Computed values

## nickel aluminum silicide (NiAlSi) in No. 216, elements: Al and Si
r2SCAN results
minimum Al/Si site-exchange energy: 0.37 eV